Simulation summary

r²SCAN+rVV10 predicts that In2V3Cl8 (P63/mmc) has a calculated energy gap of 1.38 eV.
r²SCAN+rVV10 predicts that BaMn2Bi2 (P-3m1) has a shear modulus μ of 22 GPa and a Young's modulus of 56 GPa.
r²SCAN+rVV10 predicts that KBa3(CN2)(N3)F4 (Cmme) has a density of 4.10 g cm⁻³, a formation energy ΔEcp relative to the most competing phases of 24 meV/atom and an E_coh per atom of 5.20 eV/atom.
r2SCAN meta-GGA predicts that a (001) slab of InNb5Te3 (Cm) (remark: on the second side of (001), next to Nb) has a r2SCAN E_act for surface dissociation of CH4 (gas-phase initial state) of 0.98 eV, a r²SCAN barrier height ΔE‡ for dissociating adsorbed CH4 of 1.10 eV and a TS energy for CH4 bond scission calculated with the r2SCAN meta-GGA of 0.98 eV.